Ni₅SiAs in P4/mmm by vdW-DF3-opt2 -> average DOS within approximately ±0.4 eV of the Fermi level 0.534 states/eV per atom
Sn2Ge2SeTe3 in P-1 by SevenNet-0 (machine-learned potential) -> volume 28.7 Å³/atom
GaPd₂CaGe in P4/nmm, neutral germanium on the palladium site (Ge_{Pd}) (4-fold site), 30-atom cell, from the pure elements by hybrid DFT (HSE06) (remark: doubtful: it includes the strain energy of another functional's geometry) -> E_f 1.14 eV
Mg2La3Ga9 in C2/m, neutral La-on-Ga antisite (12-fold site), 28-atom cell by hybrid DFT (HSE06) -> average DOS within approximately ±0.4 eV of the Fermi level 0.349 states/eV per atom
Zr3IrRhAuZn3 in P3, neutral Rh-on-Zr antisite, 27-atom cell by DFT (r2SCAN) -> average DOS within approximately ±0.4 eV of the Fermi level 0.550 states/eV per atom
PdBi₂ in Fm3̄m, neutral palladium on the bismuth site (Pd_{Bi}), 24-atom cell, Pd-rich by MS-B86bl (remark: doubtful: it includes the strain energy of another functional's geometry) -> E_f 0.69 eV
antifluorite dirubidium oxide(110) surface, 4.7 Å film by r2SCAN+SOC -> ionization potential 2.00 eV
Zr₆NO in P3̄1c by DFT (r2SCAN) -> lattice parameter a 5.660 Å, cell length c 10.46 Å
c-Zr3N4 in I-43d by r2SCAN0 -> calculated largest energy gap near the Fermi level 2.517 eV, calculated electronic gap between occupied and empty levels 2.517 eV; vs experiment: band gap 1.6 eV (cubic (c-Zr3N4))
AgAuCaSr(110) surface in F4̄3m, 7.9 Å film by MS0 (remark: doubtful: it includes the strain energy of another functional's geometry) -> surface energy 0.57 J/m²
PdLaSi in I4₁md by PBEsol+SOC -> average DOS within approximately ±0.4 eV of the Fermi level 0.672 states/eV per atom
AuNi₄Sc in F4̄3m, neutral nickel on the gold site (Ni_{Au}), 24-atom cell by BEEF-vdW -> average DOS within approximately ±0.4 eV of the Fermi level 1.192 states/eV per atom, spin polarization near the Fermi level -12.99 %, total magnetization of the cell 1.809 μB, maximum atom-resolved spin moment 0.386 μB